amorphous SiO2 with 4.1 OH/nm², MoCl5 adsorbed on a full inhibitor layer of butylphosphonic acid (bound by BuPO3H2 + OH* → PC4H10O3* + H2O; 3.4 per nm²), 1.45 nm² supercell, gas pressure 10 Pa by transition-state theory on optB88-vdW//r²SCAN+rVV10 (remark: not checked against measurements; one patch of a glass that a learned potential made; the slab has a lower form; with estimated vibrations) → base-10 logarithm of the equilibrium fractional coverage of the intact adsorbate at 400 °C, without reactions -7.1
InGaZnO4 (amorphous, low density, 4.75 g/cm³), Ga atom (bonded to 4 O; 3.24 Å from the defect) at an O vacancy (charge 0; the missing O was bonded to 3 In; nearest metals In at 1.8 Å, In at 1.9 Å, In at 2.3 Å, Ga at 3.2 Å and Zn at 3.6 Å) by LAK on r²SCAN geometries (remark: such values missed their lab check; a learned potential made the glass) → quadrupole interaction constant C_Q of the ⁷¹Ga nucleus 18.6 MHz